Simulation summary

ωB97M-V//PBE0-D3(BJ) predicts that the gas-phase reaction AsH2(OMe) → AsH + MeOH (remark: not checked against measurements) has a 298 K reaction enthalpy of 132.5 kJ mol⁻¹, a free energy change ΔG for the reaction at 298 K, 1 bar of 88 kJ mol⁻¹, a free energy change ΔG for the reaction at 500 K, 1 bar of 57 kJ mol⁻¹ and a free energy change ΔG for the reaction at 700 K, 1 bar of 27 kJ mol⁻¹.

ωB97M(2)//PBE0-D3(BJ) predicts that the gas-phase reaction Ge(nPr)Cl3 → GeHCl3 + propene (remark: not checked against measurements) has a 298 K reaction enthalpy of 135.1 kJ mol⁻¹.

r²SCAN+rVV10//PBE0-D3(BJ) gives the gas-phase reaction CH2NCCH → CH2N + CHC (remark: not checked against measurements) a ΔHr(T = 298 K) of 439.3 kJ mol⁻¹.

rev-vdW-DF2//PBE0-D3(BJ) predicts that the gas-phase reaction cyclo[CH(CH(CH3)2)CH2CH2CH(CH3)CH2CH2] → cyclo[CH(CH3)CH2CH2CH(CHCH3)CH2CH2] + CH3 (remark: not checked against measurements) has a ΔHr(T = 298 K) of 347.6 kJ mol⁻¹.

PW6B95-D3(BJ)//ωB97X-D3(BJ) predicts that the gas-phase reaction Al(CH3CH(CH3)O)(CH3)2 + HOSiH2OSiH2OH → Al(OSiH2OSiH2OH)(CH3)2 + CH3CH(CH3)OH (second reactant: a molecular model of a pair of neighbouring silanols; surface modeled: silica) (remark: not checked against measurements; the new group bends back onto the metal, which a surface may not allow) has a ΔHr(T = 298 K) of -83.5 kJ mol⁻¹.

ωB97M(2)//PBE0-D3(BJ) predicts that the gas-phase reaction SiH2Cl2 + HF → SiH2FCl + HCl has a 298 K reaction enthalpy of -45.0 kJ mol⁻¹.

ωB97M-V//PBE0-D3(BJ) gives the gas-phase reaction SiH3(NiPr2) + NH3 → SiH2(NH2)(NiPr2) + H2 a 298 K reaction enthalpy of -52.8 kJ mol⁻¹, a free energy change ΔG for the reaction at 298 K, 1 bar of -43 kJ mol⁻¹, a free energy change ΔG for the reaction at 500 K, 1 bar of -37 kJ mol⁻¹ and a free energy change ΔG for the reaction at 700 K, 1 bar of -32 kJ mol⁻¹.

CCSD(T)//ωB97X-D3(BJ) predicts that the gas-phase oxygen transfer RhCp + N2O → RhOCp + N2 (remark: the same calculation in ωB97M-V missed its lab check on transition metals' reaction enthalpies) has a ΔHr(T = 298 K) of -325.2 kJ mol⁻¹.

ωB97M-V//PBE0-D3(BJ) predicts that the gas-phase reaction SeHF → Se + HF (remark: not checked against measurements) has a 298 K reaction enthalpy of 71.4 kJ mol⁻¹, a free energy change ΔG for the reaction at 298 K, 1 bar of 42 kJ mol⁻¹, a free energy change ΔG for the reaction at 500 K, 1 bar of 22 kJ mol⁻¹ and a free energy change ΔG for the reaction at 700 K, 1 bar of 1 kJ mol⁻¹.

CCSD(T)//ωB97X-D3(BJ) predicts that the gas-phase ligand exchange SiHCl3 + AlH3 → SiH2Cl2 + AlH2Cl (remark: not checked against measurements) has a ΔHr(T = 298 K) of -71.9 kJ mol⁻¹.

PW6B95-D3(BJ)//ωB97X-D3(BJ) gives the gas-phase reaction HfI4 + Si(NH2)3 → HfI3 + SiI(NH2)3 (second reactant: a molecular model of a K centre, which is a threefold Si with an unpaired electron; surface modeled: silicon nitride) (remark: not checked against measurements; the pair has a much lower bound form, so the molecule may stay on the site instead; strong spin-orbit coupling is left out) a ΔHr(T = 298 K) of 13.8 kJ mol⁻¹.

ωB97M-V//PBE0-D3(BJ) predicts that the gas-phase reaction Pb(NEtMe)4 → Pb(NHMe)(NEtMe)3 + C2H4 (remark: not checked against measurements) has a 298 K reaction enthalpy of 74.9 kJ mol⁻¹, a free energy change ΔG for the reaction at 298 K, 1 bar of 25 kJ mol⁻¹, a free energy change ΔG for the reaction at 500 K, 1 bar of -10 kJ mol⁻¹ and a free energy change ΔG for the reaction at 700 K, 1 bar of -45 kJ mol⁻¹.